Simulation summary

Cd2S3SeZn2 (R3m, rhombohedral), +3% uniaxial strain along [0001], other dimensions held by r²SCANh → calculated smallest direct gap 1.341 eV